DFT results

We ran r2SCAN+rVV10 on the etch step (*Si)2(*SiH)SiH + NF2(g) → (*Si)2(*SiH)Si• + NHF2(g) (NF2• taking H) on hydrogen-passivated Si(100)-2×1 surface with one hydrogen atom on each dimer atom (A_cell = 1.18 nm²) and found that its ZPE correction to the activation energy from the adsorbed state is -0.05 eV, its zero-point vibrational energy (ZPVE) contribution to the transition state energy relative to isolated reactants is -0.04 eV, its ΔZPE for reactant adsorption is 0.01 eV and its vibrational zero-point energy of the separated products relative to that of the separated reactants is 0.15 eV.

We ran r2SCAN+rVV10 on the reaction O-H* + TaCl5 → O-TaCl4* + HCl (first ligand exchange) on α-cristobalite SiO2(101) with 4.9 Q3 silanols (single Si-OH) per nm² (in-plane supercell area 1.63 nm²) and found that its zero-point energy correction to the activation energy from the adsorbed state is -0.03 eV, its zero-point vibrational energy (ZPVE) correction to the TS energy, relative to the separated reactants is 0.01 eV, its zero-point correction to E_ads before reaction is 0.03 eV and its zero-point vibrational contribution to the energy of reaction, from isolated reactants to isolated products is -0.13 eV.